Task: estimate the ωB97M-V/SMD//B3LYP-D4 result for the first intermediate in the aqueous cleavage of the Si-N bond of Si(NH2)2(OH)-N(SiH3)2 (a cluster model of silicon nitride) by HF with HCl (3 further explicit waters, etchant at 1 mol/L, its parts already together, associative path; at this point: adduct).
Answer: bond order (Wiberg) of the Si–N linkage to the departing fragment 0.68, IAO partial charge of the central Si 1.81 e, leaving N atom charge (IAO) -1.34 e and Si–F Wiberg index for the newly created bond 0.50

Task: estimate the ωB97M-V/SMD//B3LYP-D4 result for the second reaction intermediate for cleavage of the Si–N bond in Si(NHSiH₃)₂(OH)-NHSiH₃ (silicon nitride cluster model) by HF₂⁻ in aqueous solution (3 further explicit waters, etchant at 1 mol/L, associative path; at this point: adduct).
Answer: bond order (Wiberg) of the Si–N linkage to the departing fragment 0.76 and leaving N atom charge (IAO) -1.19 e

Task: estimate the ωB97M-V/SMD//B3LYP-D4 result for the fourth intermediate in the aqueous cleavage of the Si-N bond of SiF3-N(SiH3)2 (a cluster model of silicon nitride) by acetic acid (3 further explicit waters, etchant at 1 mol/L, associative path; at this point: adduct).
Answer: bond order (Wiberg) of the Si–N linkage to the departing fragment 0.45, IAO partial charge of the central Si 1.92 e and leaving N atom charge (IAO) -1.08 e

Q: What does ωB97M-V/SMD//B3LYP-D4 give for TS3 (aq.) of HF₂⁻/NH₄⁺ etching of the Si-N bond in cluster Si(CH₃)(NH₂)₂-NHSiH₃ modelling SiCN (3 further explicit waters, etchant at 1 mol/L, its parts already together, associative path; at this point: Si-F forms)?
A: The bond order (Wiberg) of the Si–N linkage to the departing fragment is 0.75, the IAO partial charge of the central Si is 1.72 e, the leaving N atom charge (IAO) is -1.20 e and the forming-bond Si–F Wiberg index is 0.09.

Task: estimate the ωB97M-V/SMD//B3LYP-D4 result for the first intermediate in the aqueous cleavage of the Si-N bond of Si(CH3)2(NH2)-NHSiH3 (a cluster model of SiCN) by HF with HCl (3 further explicit waters, etchant at 1 mol/L, its parts already together, associative path; at this point: adduct).
Answer: bond order (Wiberg) of the Si–N linkage to the departing fragment 0.71, IAO partial charge of the central Si 1.61 e, leaving N atom charge (IAO) -1.12 e and Si–F Wiberg index for the newly created bond 0.42

Task: estimate the ωB97M-V/SMD//B3LYP-D4 result for the second transition state in the aqueous cleavage of the Si-N bond of Si(NH2)2(OH)-N(SiH3)2 (a cluster model of silicon nitride) by water (helped by NH3) (3 further explicit waters, etchant at 1 mol/L, associative path; at this point: Si-N breaks).
Answer: bond order (Wiberg) of the Si–N linkage to the departing fragment 0.10, IAO partial charge of the central Si 1.83 e and leaving N atom charge (IAO) -1.36 e

Task: estimate the ωB97M-V/SMD//B3LYP-D4 result for the first TS of OH⁻ cleaving the Si–N bond of Si(CH₃)₂(NH₂)–NHSiH₃, a SiCN cluster, with N(CH₃)₄⁺ present, in aqueous solution (3 further explicit waters, etchant at 1 mol/L, its parts already together, associative path; at this point: Si-O forms).
Answer: bond order (Wiberg) of the Si–N linkage to the departing fragment 0.76, IAO partial charge of the central Si 1.55 e, leaving N atom charge (IAO) -1.16 e and forming-bond Si–O Wiberg index 0.24

Q: What does ωB97M-V/SMD//B3LYP-D4 give for the fifth transition state in the aqueous cleavage of the Si-N bond of Si(SiH3)2(NH2)-NHSiH3 (a cluster model of silicon-rich nitride) by HF2⁻ (3 further explicit waters, etchant at 1 mol/L, associative path; at this point: Si-N breaks)?
A: The bond order (Wiberg) of the Si–N linkage to the departing fragment is 0.19, the IAO partial charge of the central Si is 1.20 e and the leaving N atom charge (IAO) is -0.96 e.

Q: What does ωB97M-V/SMD//B3LYP-D4 give for the second saddle point for aqueous scission of the Si-N bond in Si(NHSiH₃)₂(NH₂)-NH₂ by HF in the presence of HCl (silicon nitride cluster model) (3 further explicit waters, etchant at 1 mol/L, its parts already together, associative path; at this point: Si-N breaks)?
A: The bond order (Wiberg) of the Si–N linkage to the departing fragment is 0.14, the IAO partial charge of the central Si is 1.85 e and the leaving N atom charge (IAO) is -0.83 e.

Q: What does ωB97M-V/SMD//B3LYP-D4 give for the fourth transition state in the aqueous cleavage of the Si-N bond of SiF3-N(SiH3)2 (a cluster model of silicon nitride) by water (6 further explicit waters, in pure water, associative path; at this point: Si-N breaks)?
A: The bond order (Wiberg) of the Si–N linkage to the departing fragment is 0.25, the IAO partial charge of the central Si is 2.03 e and the leaving N atom charge (IAO) is -1.14 e.

Q: What does ωB97M-V/SMD//B3LYP-D4 give for TS1 for Si–N bond cleavage in Si(OH)₃–NHSi(NH₂)₃ (silicon nitride cluster model) by OH⁻ in water (3 further explicit waters, etchant at 1 mol/L, associative path; at this point: Si-O forms)?
A: The bond order (Wiberg) of the Si–N linkage to the departing fragment is 0.75, the IAO partial charge of the central Si is 1.84 e, the leaving N atom charge (IAO) is -1.20 e and the forming-bond Si–O Wiberg index is 0.24.

Q: What does ωB97M-V/SMD//B3LYP-D4 give for the third transition state of OH⁻ attack on the silicon nitride model cluster Si(NH₂)₂(OH)-NHSiH₃ in aqueous solution (Si–N cleavage pathway) (6 further explicit waters, etchant at 1 mol/L, associative path; at this point: H transfer)?
A: The bond order (Wiberg) of the Si–N linkage to the departing fragment is 0.68, the IAO partial charge of the central Si is 1.74 e and the leaving N atom charge (IAO) is -1.17 e.